Computed values

| crystal | symmetry | system | theory | remark | result |
|---|---|---|---|---|---|
| α-cristobalite SiO2(101) with 4.9 single silanols per nm² | - | band of the O-H stretch of weakly hydrogen-bonded OH bonded to In and Si (one mode per cell) at the reacting site after the step O-SiMe3* + InMe3 → O-InMe2* + SiMe4 (earlier: SiMe3(NMe2) binds at O-H and loses NMe2 as HNMe2), 1.6 nm² cell | r2SCAN+rVV10 | such values missed their lab check in r2SCAN+rVV10; the product may have lower forms | harmonic frequency 3606 cm^-1; harmonic freq. (deuterated, H → D) 2626 cm^-1 |
| α-AlF3(01-12) + 1 AlF3 | - | reaction Al(OH)* + F* + H2O(g) → Al(OH)2* + HF(g) at the added Al atom (originally bonded to 5 F), 1.92 nm² supercell | ωB97M-V//r2SCAN+rVV10 | not checked against measurements | reaction energy of ligand uptake 0.08 eV |
| In on Ti's site in amorphous TiSi | - | mean over sites | DFT-r2SCAN | not checked against measurements; a learned potential made the glass | formation energy of the substitutional atom, bulk In and Ti references 2.02 eV |
| bixbyite Y2O3 | - | O–Hf defect pair (O_i–Hf_Y), minimum-energy configuration at every charge state | DFT-HSE06 | not checked against measurements | minimum eigenvalue of the elastic dipole tensor P(q = -1), electron chemical potential at the VBM (positive for a defect that expands the host) -2.8 eV; P2 (principal elastic dipole components ordered P1 ≤ P2 ≤ P3, positive = expansive), q = -1, EF = E_VBM 0.7 eV; highest elastic dipole principal value for the defect with charge -1, Fermi level at the top of the valence band (expansion positive) 3.0 eV |
| Ga vacancy near the interface between Al2SiO5 and GaN(0001) | - | 4.1 Å into the GaN from interface 2 (N-face (000-1) GaN against Al2SiO5), site bonded to 4 N | HISS | one site in one model; shallow levels aren't counted; a nearby site is lower; a lower state of another sort isn't counted; the defect moves or rebonds away from this site; includes a wider rearrangement of the stack | energetically favoured charge state with EF at the top of the GaN valence band 4 e; charge state with the lowest formation energy for EF at the CBM of GaN -3 e |
| single Co adatom on one pseudomorphic layer of Ru grown on Pt(111) | - | - | RPBE | the same calculation in r2SCAN+rVV10 missed its lab check on metal adatoms; the added element's arrangement is assumed | E_ads (vs. isolated atom, negative = bound) -4.249 eV |
| wurtzite GaN | P6_3mc | Ca–As defect pair (Ca_Ga–As_N), charge 0, spin 1/2, about C3v symmetry, nucleus: N with 4 Ga at 1.94 to 1.97 Å, 3.18 Å from the atom with the most spin, mean of 3 alike | DFT-HSE06 | - | atomic p spin population ρp (PAW sphere) 0.041 electrons |
| a-In–Ga–Zn–O with cation ratio In:Ga:Zn = 1:4:1 | - | O atom (bonded to 1 In and 2 Ga; 3.87 Å from the defect) at an O vacancy (charge +2; the missing O was bonded to 3 Ga; nearest metals Ga at 2.4 Å, Ga at 2.7 Å, Ga at 2.9 Å, Ga at 3.3 Å and Ga at 3.5 Å) | DFT-r2SCAN | such values missed their lab check; a learned potential made the glass | ¹⁷O QCC (C_Q) 3.15 MHz; quadrupolar asymmetry 0.71 |
| V_O–2H complex near the a-SiO2/β-Ga2O3(-201) interface | - | 1.0 Å inside β-phase Ga2O3 from interface #1 | HISS | one site in one model; a metastable level in HSE06; the passivant doesn't stay bonded at the defect; the defect moves or rebonds away from this site; its depth differs with its charge; the same calculation in HSE06 missed its lab check | (+3/+2) defect level above EV of β-Ga2O3 2.20 eV |
| layered hexagonal (held flat) AlN with Zn on 8.33% of the cation sites and Zr on 8.33% of the cation sites | - | clamped to the wurtzite phase's (0001) plane at -2% biaxial strain, one quasi-random Al40Zn4Zr4N48 cell | DFT (LDA) | not checked against measurements | unit-cell dimension a 3.084 Å; c 4.613 Å |
| adsorbate-free Mo(110) | - | band of the antisymmetric deformation of CH3 bonded to Mo and Si (the higher in wavenumber of 2 such; 2 modes per cell) at the reacting site before the step F* + SiMe3* → SiMe3F (earlier: SiMe3F dissociates at its bond to F), 1.1 nm² surface cell | rev-vdW-DF2 | such values missed their lab check in r2SCAN+rVV10 | harmonic freq. (intensity-weighted avg.) 1412 cm^-1 |
| amorphous In-Ga-Zn oxide (In:Ga:Zn = 5:1:3) | - | Zn atom (bonded to 4 O; 2.78 Å from the defect) at interstitial H (charge -1; as H on metal; nearest metals In at 1.8 Å, In at 1.9 Å, Zn at 2.8 Å, Ga at 2.9 Å and Zn at 3.2 Å) | LAK on r2SCAN geometries | such values missed their lab check; a learned potential made the glass; usually not the lowest form at this charge | ⁶⁷Zn NQCC (C_Q) -19.6 MHz |